Calculated properties

Q: What does RPBE-D3(0) on r²SCAN+rVV10 geometries give for one NH3 molecule on free-standing monolayer h-BN with a triangular nine-atom hole (six B and three N) whose 9 rim atoms each carry one H (remark: r2SCAN+rVV10 missed its lab check on the few such cases measured)?
A: The physisorption binding energy E$_{b}$ (negative for a bound state) is -0.420 eV.

Task: estimate the RPBE-D3(0) on r²SCAN+rVV10 geometries result for one H2 molecule on free-standing graphene with a Stone-Wales defect (remark: r2SCAN+rVV10 missed its lab check on the few such cases measured).
Answer: physisorption binding energy E$_{b}$ (negative for a bound state) -0.051 eV

Task: estimate the rev-vdW-DF2//r²SCAN+rVV10 result for the reaction As4(g) → As4* (adsorption of a growth species) on c(4×4)β reconstruction of clean GaAs(001) (1.28 nm² cell) (remark: not checked against measurements).
Answer: adsorption energy (negative values indicate binding) -0.55 eV

Q: What does r²SCAN+rVV10 give for AlMe2Cl adsorbed on bare Ag(111) (coverage 0.87 per nm², intact) (remark: this method missed its lab check)?
A: The adsorption energy relative to half a free dimethylaluminum chloride molecule, [AlMe2Cl]2 is -0.33 eV.

Task: estimate the RPBE-D3//r²SCAN+rVV10 result for AlCl3 adsorbed on fluorinated α-Al2O3(0001), with 15.3 bridging F per nm² (coverage 0.73 per nm², intact) (remark: not checked against measurements).
Answer: ΔE$_{ads}$ relative to ½ Al$_{2}$Cl$_{6}$(g) 0.26 eV

Q: What does BEEF-vdW on rescaled rev-vdW-DF2 geometries give for an adatom of boron on the NiSi(111) surface terminated by a mixed nickel–silicon layer (axes b < a < c, 1.3 B atoms/nm², most stable site) (remark: the same calculation in rev-vdW-DF2 missed its lab check on pure metals)?
A: The energy change on dissociating gaseous BH$_{3}$ into one B adatom and 3/2 H$_{2}$(g) (negative if energy is released) is -0.87 eV.

Q: What does HSE06-D3(BJ) on r²SCAN+rVV10 geometries give for one He atom on free-standing monolayer h-BN with a four-atom hole (one N and its three neighbours) whose 6 rim atoms each carry one H (remark: r2SCAN+rVV10 missed its lab check on the few such cases measured)?
A: The physisorption binding energy E$_{b}$ (negative for a bound state) is -0.028 eV.

Task: estimate the HSE06-D3//r²SCAN+rVV10 result for AlCl3 adsorbate on the (110) face of fluorinated rutile SnO2, 4.7 terminal F/nm² and 4.7 bridging F/nm² (molecular adsorption, coverage 0.78 nm⁻²) (remark: not checked against measurements; the gap nearly closes, so it's sensitive to the cell and method; depends on the slab's thickness; at best metastable, as a reacted form is lower in r2SCAN+rVV10).
Answer: ΔE$_{ads}$ relative to ½ Al$_{2}$Cl$_{6}$(g) -0.61 eV

Task: estimate the ωB97M-V//r²SCAN+rVV10 result for the reaction GaCl(g) → GaCl* (adsorption of a growth species) on clean (10$\bar{1}$0)-oriented GaN surface (1.32 nm² cell) (remark: not checked against measurements).
Answer: adsorption energy (negative values indicate binding) -2.08 eV

Q: What does r²SCAN+rVV10 give for AlMe2Cl adsorbed on Cu(100), with half a layer of Cl in fourfold hollows (c(2×2)) (coverage 0.99 per nm², intact) (remark: not checked against measurements)?
A: The adsorption energy relative to half a free dimethylaluminum chloride molecule, [AlMe2Cl]2 is 0.15 eV.

Task: estimate the HSE06-D3//r²SCAN+rVV10 result for AlMe2Cl adsorbed on fluorinated monoclinic HfO2(-111), with 18.3 F per nm² (coverage 0.76 per nm², intact) (remark: not checked against measurements; the surface is metastable, as it has a lower form; a bond of the surface opens).
Answer: adsorption energy relative to half a free dimethylaluminum chloride molecule, [AlMe2Cl]2 -0.87 eV

Q: What does RPBE//r²SCAN+rVV10 give for the reaction As4(g) → As4* (adsorption of a growth species) on clean Ge(001)-(2×1) surface (2.56 nm² cell) (remark: not checked against measurements)?
A: The adsorption energy (negative values indicate binding) is -0.21 eV.

Q: What does ωB97M-V//r²SCAN+rVV10 give for AlCl3 on unpassivated AlN(10-10) (molecular adsorption, coverage 1.08 nm⁻²) (remark: not checked against measurements; at best metastable, as a reacted form is lower in r2SCAN+rVV10)?
A: The ΔE$_{ads}$ relative to ½ Al$_{2}$Cl$_{6}$(g) is -3.72 eV.

Q: What does RPBE-D3//r²SCAN+rVV10 give for AlMe2Cl adsorbed on α-cristobalite SiO2(101) with 4.9 Si-CH3 per nm² (coverage 0.61 per nm², intact) (remark: not checked against measurements)?
A: The adsorption energy relative to half a free dimethylaluminum chloride molecule, [AlMe2Cl]2 is 0.31 eV.

Task: estimate the HSE06-D3//r²SCAN+rVV10 result for AlCl3 adsorbed on hydroxylated wurtzite ZnO(10-10), with 3.0 terminal OH, 3.0 bridging OH and 3.0 H2O per nm² (coverage 0.75 per nm², intact) (remark: not checked against measurements; a bond of the surface opens).
Answer: ΔE$_{ads}$ relative to ½ Al$_{2}$Cl$_{6}$(g) -2.03 eV

Q: What does HSE06-D3//r²SCAN+rVV10 give for Me2AlCl on Si(111) whose top Si atoms each carry one H (coverage 0.87 per nm², intact) (remark: not checked against measurements)?
A: The adsorption energy relative to half a free dimethylaluminum chloride molecule, [AlMe2Cl]2 is 0.10 eV.

Task: estimate the ωB97M-V//r²SCAN+rVV10 result for AlCl3 adsorbate on a fluorinated anatase TiO2(101) slab with 5.2 nm⁻² terminal F and 5.2 nm⁻² bridging F (molecular adsorption, coverage 0.86 nm⁻²) (remark: not checked against measurements).
Answer: ΔE$_{ads}$ relative to ½ Al$_{2}$Cl$_{6}$(g) -0.29 eV

Q: What does BEEF-vdW on rescaled rev-vdW-DF2 geometries give for atomic O on the Rh(110) surface (1.6 O atoms/nm², most stable site) (remark: the same calculation in rev-vdW-DF2 missed its lab check on pure metals)?
A: The E$_{ads}$(O) vs. H$_{2}$O(g) − H$_{2}$(g) (exothermic if < 0) is 0.31 eV.